Simulation summary

Calculations on a Li-for-Ta substitution in Ta2AlC (P63/mmc) with r²SCAN yield a magnetic moment of Li of 0 μB, a relaxation volume of -0.3 Å³ and a shortest Li-C distance of 2.15 Å.